First-principles data

formula	symmetry	case	method	adsorption energy of C by BEEF-vdW [eV]	adsorption energy of CH3 by BEEF-vdW [eV]	adsorption energy of C less that of CH3 by BEEF-vdW [eV]
Ni$_6$Ag$_3$Cd$_2$In$_{13}$	Amm2, orthorhombic	(001) slab	BEEF-vdW, on RPBE's structures	3.80	0.83	2.97
Pd$_6$Zn$_2$B	Fm$\bar{3}$m, cubic	(111) slab, slab: large	BEEF-vdW, on RPBE's structures	3.50	0.67	2.82